## W (bcc) sigma-5 (310)[001] symmetric tilt boundary containing Cu, minimum-energy interstitial configuration, one solute per 0.79 nm²
DFT-r2SCAN results
remark: this method missed its lab check
energy change on moving the solute from a substitutional site in bulk W to the segregation site: -0.69 eV